Calculated properties

Cu2SO3 (P2_1/c) (-0.8% biaxial strain parallel to (010)) was studied in r2SCAN meta-GGA (remark: doubtful), where its hole mass (harmonic mean over directions) equals 5.731 m_e.
C6H4F8N2O6 (P-1) (at 1 GPa) was studied in HISS (remark: doubtful), where its hole mass (harmonic mean over directions) equals 4.720 m_e.
Within SCAN+rVV10, Cd4SSe2Te (I-42m) is found to have a hole mass (harmonic mean over directions) of 0.237 m_e.
Within GGA-PBEsol, n = 3 Ruddlesden–Popper Ti3Sr4O10 (at 3 GPa) is found to have a hole mass (harmonic mean over directions) of 1.394 m_e.